DFT results

w-AlN(0001) capacitor (Al(111) electrodes, shorted, V = 0), 8 cation planes thick, fcc Al strained to fit the film, abrupt single-domain model, polarized from bottom to top, with one N moved from the film's outermost layer into the electrode at the top interface, one per 58 Å², neutral cell by r2SCAN+rVV10 (remark: not checked against measurements; an electrode reconstructed) -> film-to-electrode N transfer energy ΔE 3.88 eV, number of electrons accepted from the defect by the atoms of the bottom electrode itself, from Bader charge analysis 0.15, excess Bader electron count due to the defect, summed over the top electrode's own atoms -2.91, Bader charge of the moved N -2.44 e, depth of the moved N past the electrode's first metal plane 1.63 Å
Ru(0001) (clean surface), reaction Ru(chd)(CO)3 → Ru(chd)(CO)2* + CO* (Ru(chd)(CO)3 = tricarbonyl(1,3-cyclohexadiene)ruthenium) at a full inhibitor layer of butanethiol (bound by BuSH → C4H9S* + ½ H2; 5.7 per nm²), less one molecule per cell,, supercell area of 1.57 nm² by r2SCAN+rVV10 (remark: other bonds change too; the inhibitors move aside, over an unknown barrier) -> net Bader charge of the reacting C atom at the TS 0.69 e
low-density non-crystalline InGaZnO4 (mass density 4.75 g/cm³), O atom (bonded to 1 In, 2 Ga and 1 Zn; to 1 In and 2 Ga without the defect; 2.77 Å from the defect) at an O vacancy holding two H (charge +2; as one H on metal and a hydroxyl; the missing O was bonded to 2 In, 1 Ga and 1 Zn; nearest metals Zn at 2.0 Å, Ga at 2.1 Å, In at 2.6 Å, In at 2.7 Å and Ga at 3.3 Å) by HSE06 on r2SCAN geometries (remark: such values missed their lab check; a learned potential made the glass) -> NQCC C_Q for ¹⁷O 3.44 MHz
Zr-substituted Ruddlesden-Popper Sr2TiO4 (2 Zr on Ti sites per 4 f.u.), lowest-energy configuration found, relaxed to zero stress, space group P21/c by r2SCAN+rVV10 (remark: not checked against measurements) -> maximum displacement of oxygen atoms from their ideal sites 0.24 angstrom
a shorted capacitor of tetragonal (P4mm) PbTiO3 (001) between Ru-ended RuAl(001) electrodes, 17 cation planes thick, ending in PbO, CsCl-type RuAl strained to fit the film, abrupt single-domain model by HSE06 band edges on the r2SCAN+rVV10 line-up (remark: this method missed its lab check; the electrode is strained by up to 8.0%) -> electron barrier height for polarization directed away from the interface 0.87 eV, electron SBH at the interface on the head side of the polarization vector 1.06 eV, φBp at the interface where P points from the electrode into the film 2.09 eV, hole Schottky barrier height with polarization pointing toward the interface 1.90 eV
bond scission of adsorbed SiOH that gives OH* and Si* on molybdenum (111) by harmonic transition-state theory on r2SCAN+rVV10//rev-vdW-DF2 (remark: the same calculation in rev-vdW-DF2 missed its lab check on barriers) -> log10 of the forward rate coefficient in s⁻¹ at 200 °C 10.0, log10 of the forward rate coefficient in s⁻¹ at 300 °C 10.6, log10 of the forward rate coefficient in s⁻¹ at 400 °C 10.9, log10 of the backward rate constant in site⁻¹ s⁻¹ at 300 °C and unit coverages 5.4
gas-phase dissociation SiH2Me2 → SiH2Me + CH3 by CCSD(T)//ωB97X-D3(BJ) (remark: not checked against measurements) -> energy required to break the bond at T = 0 K 3.81 eV
CaHgSn [No. 186], r2SCAN-relaxed structure by r2SCAN + Boltzmann transport with a constant mean free path (remark: this method missed its lab check; a component's sign depends on the scattering that is assumed; so anisotropic that a polycrystal's value can lie far from the mean) -> normal Hall coefficient at 295 K (low field along a, negative for n-type conduction) -62.9 ×10⁻¹⁰ m³/C, ordinary Hall coefficient R0 in the low-field limit (T = 295 K, H ∥ c, negative for electrons) -58.7 ×10⁻¹⁰ m³/C, orientation-averaged normal Hall coefficient at 295 K (low field, negative for n-type conduction) -61.5 ×10⁻¹⁰ m³/C
alpha-quartz silicon dioxide [No. 154], hydrogen–vacancy defect pair (H(i)–Vac(Si)), charge -3, atom: O with 1 H at 1.06 Å and 1 Si at 1.58 Å, 1.1 Å from the defect by r²SCAN -> net Bader charge on O in the ground state -1.52 e, Bader charge difference Δq of O (defective minus pristine crystal) 0.10 e
scission of CH3CH2CH3* into CH3CH2CH2* and H* on the (100) face of the δ phase of Ni2Si terminated by Ni (axes b < a < c) by r2SCAN+rVV10//rev-vdW-DF2 (remark: the same calculation in rev-vdW-DF2 missed its lab check) -> activation energy from the adsorbed reactant 0.85 eV, apparent activation barrier, referenced to the gas-phase reactant 0.15 eV
amorphous mixed oxide of indium, gallium and zinc in the atomic proportions 4:2:3, O atom (bonded to 3 In; 2.79 Å from the defect) at an O vacancy holding one H (charge +1; as H on metal; the missing O was bonded to 3 In; nearest metals In at 2.0 Å, In at 2.5 Å, Zn at 2.8 Å, In at 2.9 Å and In at 3.3 Å) by LAK on r2SCAN geometries (remark: such values missed their lab check; a learned potential made the glass) -> NQCC C_Q for ¹⁷O 5.23 MHz
a shorted capacitor of tetragonal (P4mm) BaTiO3 (001) between Pt(001) electrodes, 17 cation planes thick, ending in BaO, at -1% biaxial strain, fcc Pt strained to fit the film, abrupt single-domain model by TASK on r2SCAN+rVV10 geometries (remark: the same calculation in r2SCAN+rVV10 missed its lab check; includes any change in the interface's bonding) -> change in electron Schottky barrier height on polarization reversal (P away from minus toward the electrode) -0.50 eV